Calculated properties

crystal, system, method, remark, stable charge state in the p-type limit (EF at the top of the 4H-SiC valence band) [e], thermodynamically stable charge state with the Fermi level at the 4H-SiC CBM [e]
a Si dangling bond (backed by three C) with P in place of the Si near the interface of SiO2 on the polar faces of 4H-SiC, "0.8 Å into the 4H-SiC from interface 1, the Si face, (0001), of 4H-SiC against SiO2", HISS, one site in one model; shallow levels aren't counted, 2, 0.00